tetragonal Sc5InN6 (P4/mmm) | PET-MAD-S 1.6 (machine-learned potential) (remark: without LO-TO splitting) | highest zone-center phonon 630 cm-1
rhombohedral PbSi8C (R3m) | PET-OMat-S (machine-learned potential) (remark: without LO-TO splitting) | highest zone-center phonon 730 cm-1
rhombohedral KSbSeTe (R3m) | PET-MAD-S 1.6 (machine-learned potential) (remark: without LO-TO splitting) | highest zone-center phonon 164 cm-1
orthorhombic MgInCl5 (Immm) | SevenNet-l3i5 (machine-learned potential) (remark: without LO-TO splitting) | highest zone-center phonon 429 cm-1
trigonal TaMoCo8Al2 (P3m1) | DFT (PBEsol) (remark: without LO-TO splitting) | highest zone-center phonon 409 cm-1
V2SiGe (Pmmm) | PET-OMAD-S (machine-learned potential) (remark: without LO-TO splitting) | highest zone-center phonon 391 cm-1
orthorhombic Hf3PAs (Cmcm) | DFT (PBEsol) (remark: without LO-TO splitting) | highest zone-center phonon 350 cm-1
WTiTa2O8 (Cm) | PET-OMat-S (machine-learned potential) (remark: without LO-TO splitting) | highest zone-center phonon 859 cm-1